| Formula | Space group | Case | Theory | Remark | Electron work function [eV] |
|---|---|---|---|---|---|
| Cs2TlMnCl6 | Fm-3m | (110) surface plane, slab thickness = 14.9 Å | DFT (LDA) | - | 5.34 |
| HfTaS2Se2 | Cm | freestanding sheet, thickness 1 layer | OFR2 | doubtful | 4.85 |
| Ir2CoAl | - | (11-20) slab, ≈8 Å thick, Al → Ag substitution at the outermost Al sites | DFT (LDA) | - | 4.76 |
| CuSn2 | Fm-3m | (111) surface plane, slab thickness = 14.8 Å | DFT (LDA) | - | 4.36 |
| Sc4GaC2Bi | P-6m2 | (11-20) surface plane, slab thickness = 6.7 Å | DFT (LDA) | - | 3.23 |
| HfTi2Sb | - | (001) film, about 8 Å thick (on the ordered crystal's own axes), with Nb for the outermost Ti | HISS | - | 4.29 |
| Ir4Co | I4/m | (110) surface plane, slab thickness = 12.6 Å | HSE12s | doubtful | 5.06 |
| PtNi3 | R-3m | (11-20) surface plane, slab thickness = 5.2 Å | DFT-PBEsol | - | 4.87 |
| MgAgSn | I4/mmm | (110) surface plane, slab thickness = 4.5 Å | DFT-PBEsol | - | 4.06 |
| BaMoSbO6 | P312 | (11-20) surface, 5.4 Å film | r2SCAN+D3(BJ)-ATM | - | 5.27 |
| Y6SbTe3S2 | C2/m | (010) surface plane, slab thickness = 12.3 Å | r2SCAN+rVV10 | - | 2.87 |
| IrSbAs | P21/c | (001) surface plane, slab thickness = 8.8 Å | DFT (LDA) | - | 4.94 |
| Th2NSbO | - | (100) slab, ca. 10 Å thick | DFT-r2SCAN | - | 2.89 |
| beta-molybdenum monoboride | - | (100) surface plane, slab thickness = 6.3 Å | DFT-r2SCAN | - | 4.35 |
| TiNb2 | I4/mmm | (101) surface plane, slab thickness = 12.4 Å | DFT-r2SCAN | - | 3.53 |
| Ti2Cu3Al | P63/mmc | (10-10) surface plane, slab thickness = 4.3 Å | DFT-PBEsol | - | 3.94 |